First-principles data

formula & case & functional & remark & result \\
\hline
bare molybdenum(110) & MoCl5 adsorbed on a full inhibitor layer of methanesulfonic acid (bound by MeSO3H → CH3SO3* + ½ H2; 5.9 per nm²), less one molecule per cell,, lateral cell area: 1.54 nm² & transition-state theory on optB88-vdW//r²SCAN+rVV10 & not checked against measurements; each molecule is taken to wait as the bound ion; the adsorbed precursor is ionized, so this holds only at about one per cell; the reference layer relaxed to a lower form; with estimated vibrations & molecular desorption activation energy from the local Arrhenius slope at 400 °C 2.54 eV; common logarithm of k_des in s⁻¹ for the molecularly adsorbed species leaving intact at 250 °C -7.7; common logarithm of k_des in s⁻¹ for the molecularly adsorbed species leaving intact at 400 °C -2.2; common logarithm of k_des in s⁻¹ for the molecularly adsorbed species leaving intact at 550 °C 1.3 \\
rutile modification of TiO₂ & (110) film clamped to the lattice of IrO2, space group Cmm2 & DD-PBE0 on r²SCAN+rVV10 geometries & not checked against measurements & computed energy band gap 3.35 eV \\
the reaction Al(CH3)2I* → Al(CH3)2* + I* on Al-terminated Al3Ta(110) & - & harmonic transition-state theory on RPBE//rev-vdW-DF2 & - & 200 °C forward rate constant, log10(k/s⁻¹) 9.2; 300 °C forward rate constant, log10(k/s⁻¹) 9.7; 400 °C forward rate constant, log10(k/s⁻¹) 10.0; log10(k_rev/s⁻¹) at 300 °C, per site at unit coverages 10.0; base-10 logarithm of the reactive sticking coefficient at 300 °C -3.2 \\
gaseous HCOF & name: formyl fluoride & binary-encounter-Bethe (BEB) theory on Hartree-Fock orbitals with an ωB97M-V threshold & not checked against measurements & kiz (Maxwellian, Te = 2 eV) 1.8e-17 m³/s; kiz (Maxwellian, Te = 3 eV) 2.4e-16 m³/s; kiz (Maxwellian, Te = 5 eV) 2.3e-15 m³/s; kiz (Maxwellian, Te = 10 eV) 1.7e-14 m³/s \\